First-principles data

PBEsol+DMFT predicts that Zr2V2B3 in C2/m has a calculated band gap of 0.0 eV. LDA gives C8H6N2O2Se4 in P-1, triclinic (+1.6% biaxial strain in the (100) plane) a harmonic average of the effective mass of holes over crystal directions of 0.465 m0.